Task: estimate the DFT (PBE) result for Si2AsP3O14 (P1) (remark: doubtful: it includes the strain energy of another functional's geometry).
Answer: excess enthalpy over a mechanical mixture of P21/c SiP2O7 and P21/c SiAs2O7 7.511 meV/atom